Simulation summary

compound; space group; method; result
PuNi₂Ga; P6₃/mmc, no. 194; r²SCAN+rVV10; "maximum on-site magnetic moment 4.51 μ_B; saturation magnetisation μ_0M_s 0.00 T; abs(P(EF)) 0.00 %; FM stabilisation energy against the most favourable competing order -28 meV per magnetic atom"
FeSi₁₇N₂₄; Pm, no. 6; r2SCAN meta-GGA; "maximum on-site magnetic moment 2.91 μ_B; saturation magnetisation μ_0M_s 0.00 T; FM stabilisation energy against the most favourable competing order -4 meV per magnetic atom"